formula & symmetry & system & method & remark & result \\
\hline
AlBN2 & P3m1 & - & DFT-PBEsol & - & minimum optical phonon frequency ω_min at the Γ point (imaginary modes negative) 301.5 cm^-1; mean clamped-ion dielectric constant 4.936; direction-averaged n(0) 2.222; optical birefringence (extraordinary minus ordinary) 0.004 \\
NbW3S8 & Pmm2 & +2.4% uniaxial strain along [001], other dimensions held & PBE+D3(BJ) & - & mean nearest-neighbour (NN) spacing 2.418 angstrom; minimum distance from S to its nearest neighbors 2.414 angstrom; distance from sulfur to the furthest atom in its first coordination sphere 2.473 angstrom \\
LaFe3B4O12 & R32, no. 155 & +1.5% biaxial strain in the (0001) plane, other dimensions held & rSCAN & not the ground state; doubtful & electron effective mass 7.33 m0 \\
AlBNP & P3m1, no. 156 & +2% biaxial strain in the (0001) plane, other dimensions held & DFT-PBE & - & calculated band gap 1.18 eV \\